B on Si's site next to Hf on Si's site in α-quartz SiO2 [P3221] (in its lowest form at each charge) was studied in DD-r²SCAN (remark: not checked against measurements), where its relaxation volume for q = -1, EF at the VBM equals 8.8 Å³, its V_rel (q = -1, EF = CBM) equals -11.9 Å³, its ∂E^f/∂ε_biax, (001) plane, tensile ε > 0, q = -1, EF = VBM equals -50 meV/%, its strain sensitivity of the defect formation energy under [100] uniaxial tensile stress, signed minimum over orientations (q = -1, Fermi level at VBM) equals -66 meV/% and its max. dE_f/dε over orientations (uniaxial stress ∥ [100], tensile ε > 0, q = -1, EF = E_VBM) equals 45 meV/%. Within HSE, a complex of La replacing Al and Mg replacing Al in α-alumina [R-3c, #167] (lowest-energy configuration for each charge state) (remark: not checked against measurements) is found to have a relaxation volume for q = -1, EF at the VBM of 21.9 Å³, a V_rel (q = -1, EF = CBM) of 13.7 Å³, a ∂E^f/∂ε_biax, (001) plane, tensile ε > 0, q = -1, EF = VBM of -813 meV/%, a strain sensitivity of the defect formation energy under [100] uniaxial tensile stress, signed minimum over orientations (q = -1, Fermi level at VBM) of -301 meV/% and a max. dE_f/dε over orientations (uniaxial stress ∥ [100], tensile ε > 0, q = -1, EF = E_VBM) of -273 meV/%. Within DD-r²SCAN, a complex of Ta replacing Hf and H in an interstitial position in HfZrO4 (HZO) [Pc, #7] (ordered alloy, lowest-energy configuration for each charge state) (remark: not checked against measurements) is found to have a V_rel (q = 0) of -1.2 Å³, a rate of change of formation energy with (001) in-plane biaxial tensile strain at charge 0 of 25 meV/% and a strain coefficient of the formation energy for uniaxial stress along [100], tension positive, charge state q = 0 of 26 meV/%. Interstitial Ni in alpha-quartz GeO2 [P3121] (in the lowest form on its migration path) was studied in r²SCAN (remark: a rival form or path lies close; not checked against measurements), where its relaxation volume for q = +2, EF at the VBM equals 4.8 Å³ and its V_rel (q = +2, EF = CBM) equals 18.2 Å³. Sn on Hf's site next to interstitial Li in monoclinic HfO2 [P21/c] (in its lowest form at each charge) was studied in HSE (remark: not checked against measurements), where its relaxation volume for q = -1, EF at the VBM equals 16.6 Å³, its V_rel (q = -1, EF = CBM) equals 16.5 Å³, its ∂E^f/∂ε_biax, (001) plane, tensile ε > 0, q = -1, EF = VBM equals -288 meV/% and its linear coefficient of E_f(ε) for uniaxial stress in the [100] direction, ε > 0 in tension, charge state -1, εF at the VBM equals -124 meV/%. Be on Al's site next to S on N's site in wurtzite AlN [P63mc] (in its lowest form at each charge) was studied in HSE (remark: not checked against measurements), where its relaxation volume for q = +1, EF at the VBM equals 9.6 Å³, its V_rel (q = +1, EF = CBM) equals 16.6 Å³, its ∂E^f/∂ε_biax, (001) plane, tensile ε > 0, q = +1, EF = VBM equals -92 meV/%, its strain sensitivity of the defect formation energy under [100] uniaxial tensile stress, signed minimum over orientations (q = +1, Fermi level at VBM) equals -44 meV/% and its max. dE_f/dε over orientations (uniaxial stress ∥ [100], tensile ε > 0, q = +1, EF = E_VBM) equals -10 meV/%. Within HSE, La on Hf's site next to Y on Hf's site in HfSiO4 [I41/amd] (in its lowest form at each charge) (remark: not checked against measurements) is found to have a relaxation volume for q = +1, EF at the VBM of 27.5 Å³ and a V_rel (q = +1, EF = CBM) of 31.4 Å³. Within HSE, a complex of Ga replacing Si and Sc replacing Si in 4H-silicon carbide [P6_3mc, #186] (lowest-energy configuration for each charge state) (remark: not checked against measurements) is found to have a relaxation volume for q = -1, EF at the VBM of 13.5 Å³, a V_rel (q = -1, EF = CBM) of 13.2 Å³, a ∂E^f/∂ε_biax, (001) plane, tensile ε > 0, q = -1, EF = VBM of -396 meV/%, a strain sensitivity of the defect formation energy under [100] uniaxial tensile stress, signed minimum over orientations (q = -1, Fermi level at VBM) of -163 meV/% and a max. dE_f/dε over orientations (uniaxial stress ∥ [100], tensile ε > 0, q = -1, EF = E_VBM) of -153 meV/%. Within r²SCAN, Ge on Si's site next to P on Si's site in beta-Si3N4 [P63/m] (in its lowest form at each charge) (remark: not checked against measurements) is found to have a relaxation volume for q = -1, EF at the VBM of 6.2 Å³, a V_rel (q = -1, EF = CBM) of 3.9 Å³, a ∂E^f/∂ε_biax, (001) plane, tensile ε > 0, q = -1, EF = VBM of -267 meV/%, a strain sensitivity of the defect formation energy under [100] uniaxial tensile stress, signed minimum over orientations (q = -1, Fermi level at VBM) of -106 meV/% and a max. dE_f/dε over orientations (uniaxial stress ∥ [100], tensile ε > 0, q = -1, EF = E_VBM) of -27 meV/%. Within HSE, Os replacing Zn in ZnO (zinc oxide) (lowest-energy configuration for each charge state) (remark: not checked against measurements) is found to have a relaxation volume for q = +2, EF at the VBM of 11.5 Å³, a V_rel (q = +2, EF = CBM) of 16.6 Å³, a ∂E^f/∂ε_biax, (001) plane, tensile ε > 0, q = +2, EF = VBM of -172 meV/% and a linear coefficient of E_f(ε) for uniaxial stress in the [100] direction, ε > 0 in tension, charge state +2, εF at the VBM of -48 meV/%. Within r²SCAN, a complex of S at a substitutional site and Te at a substitutional site in Si (silicon) (lowest-energy configuration for each charge state) is found to have a relaxation volume for q = +2, EF at the VBM of 13.8 Å³, a V_rel (q = +2, EF = CBM) of 8.1 Å³, a ∂E^f/∂ε_biax, (001) plane, tensile ε > 0, q = +2, EF = VBM of -105 meV/%, a strain sensitivity of the defect formation energy under [110] uniaxial tensile stress, signed minimum over orientations (q = +2, Fermi level at VBM) of -100 meV/% and a max. dE_f/dε over orientations (uniaxial stress ∥ [110], tensile ε > 0, q = +2, EF = E_VBM) of 1 meV/%. Within HSE, Nb on Zr's site next to interstitial H in monoclinic ZrO2 [P21/c] (in its lowest form at each charge) (remark: not checked against measurements) is found to have a relaxation volume for q = +1, EF at the VBM of -1.4 Å³ and a V_rel (q = +1, EF = CBM) of -2.0 Å³. Within DD-r²SCAN, a complex of Zn replacing Ga and an As vacancy in GaAs (gallium arsenide) (lowest-energy configuration for each charge state) is found to have a V_rel (q = 0) of -10.0 Å³, a min. slope of formation energy vs. (001) biaxial tensile strain across orientational variants of the defect, charge 0 of 25 meV/%, a max. slope of formation energy vs. (001) biaxial tensile strain across orientational variants of the defect, charge 0 of 111 meV/%, a strain derivative of the defect formation energy for uniaxial stress along [110] (tensile strain positive), charge state 0, minimum over defect orientations of 4 meV/% and a maximum ∂E_form/∂ε over orientations, uniaxial tension along [110] with lateral relaxation, charge state 0 of 105 meV/%. Interstitial As in rhombohedral LaAlO3 [R-3c] (in the lowest form on its migration path) was studied in HSE (remark: rough, as the host's stress is far from linear; depends on the cell's size; a rival form or path lies close; not checked against measurements), where its relaxation volume for q = -1, EF at the VBM equals 34.2 Å³ and its V_rel (q = -1, EF = CBM) equals 35.6 Å³. Within r²SCAN, interstitial O (O_i) diffusion in hexagonal Re (rhenium) [P6_3/mmc, #194] (highest saddle point along the three-dimensional migration path, O with 4 Re in its first coordination shell) (remark: rough, from a coarse k-mesh) is found to have a trace of the relaxation volume tensor of 10.1 Å³.